substitutional Cu on Ni sites at the Σ3 (112)[1-10] STGB in CsCl-structured NiAl, solute coverage of 1.24 nm⁻² by r2SCAN (remark: not checked against measurements) => segregation energy from the same sort of site in bulk NiAl (negative if bound) at the most stable site -0.15 eV
silica, primary knock-on silicon atom, α-quartz form, 0 K, 180-atom system, one knock-on event transferring 39.1 eV in the [0.5 0.5 -1 -0.51] direction to an atom with 4 bonded O neighbours, aimed 36° away from one, initial line of flight missing the O site 3.4 Å ahead by 0.7 Å by r²SCAN molecular dynamics => potential energy relative to the perfect crystal at 3.43 fs 8.11 eV, potential energy relative to the perfect crystal at 4.85 fs 11.72 eV, potential energy relative to the perfect crystal at 7.2 fs 11.19 eV, potential energy relative to the perfect crystal at 10.96 fs 14.50 eV, potential energy relative to the perfect crystal at 16.38 fs 19.68 eV, potential energy relative to the perfect crystal at 24.28 fs 23.30 eV
cyclo[CH2CH2CH2CH2CH2CH2CH2CH] adsorbed on Ru(0001) by RPBE//rev-vdW-DF2 (remark: the same calculation in rev-vdW-DF2 missed its lab check) => formation energy ΔE_f with respect to gaseous CH4 and H2 8.18 eV
hafnium oxide (Pca21, #29), V_Hf–V_O center, charge -3, spin 1/2, on the O site with 3 Hf at a mean 2.10 Å, about C1 symmetry, nucleus: Hf with 6 O at 2.02 to 2.24 Å, with the most spin by PBEsol on HSE06 geometries (remark: hardly checked against measurements for such a metal; the electron may be partly the host's own; the orbital term is left out, and may be large; the isotropic part lacks core polarization) => isotropic component of the ¹⁷⁷Hf hyperfine tensor 235 MHz, axial hyperfine constant b of hafnium-177 with A∥ = a + 2b 10.7 MHz
gas-phase dissociative ionization e⁻ + Co(C2Me2)(CO)(NO) → Co(CO)(NO) + MeC≡CMe⁺ + 2 e⁻, C2Me2: 2-butyne by ωB97M-V//ωB97X-D3(BJ) (remark: not checked against measurements; spin-contaminated) => thermochemical onset at 0 K 10.76 eV
dissociative ionization of gaseous Pt(CO)2(PF3) by electron impact to give Pt(CO)(PF3) + CO⁺ + 2 e⁻ by PBE0-D3(BJ)//ωB97X-D3(BJ) (remark: not checked against measurements) => thermochemical onset at 0 K 15.27 eV
reaction Ti(N(CH3)2)Cl2* → Ti(N(CH3)2)Cl* + Cl* on Al-terminated γ-TiAl(110) by r²SCAN+rVV10//rev-vdW-DF2 (remark: the same calculation in rev-vdW-DF2 missed its lab check; the energy of spin polarization is rev-vdW-DF2's; the slab's lower magnetic state isn't used) => activation barrier relative to the adsorbed reactant 0.59 eV
Al(CH3)3 adsorbed on Al-terminated RuAl(100) precovered with 6.5 CH3 per nm², 1.07 nm² cell by RPBE//rev-vdW-DF2 (remark: the same calculation in rev-vdW-DF2 missed its lab check on clean surfaces) => E_ad (negative = bound) 0.53 eV